Computed values

Within r2SCAN, Y6CP2Te3 (space group C2/m) is found to have an elastic tensor component C11 of 151 GPa, an elastic tensor component C12 of 39.1 GPa, an elastic tensor component C13 of 50.3 GPa, an elastic tensor component C22 of 151 GPa, an elastic tensor component C23 of 49.2 GPa and an elastic tensor component C33 of 140 GPa.
Within r2SCAN+rVV10, monoclinic CsCuZrBr₆ (space group C2, #5) is found to have a Cu NQCC (absolute value) of 12.8 MHz, a highest Cu NQR frequency of 6.86 MHz, a principal component of the electric field gradient at the zirconium site of -4.51 ×10²¹ V/m², a Zr-site field-gradient asymmetry parameter of 0.73, a Zr NQCC (absolute value) of 19.2 MHz and a highest Zr NQR frequency of 5.31 MHz.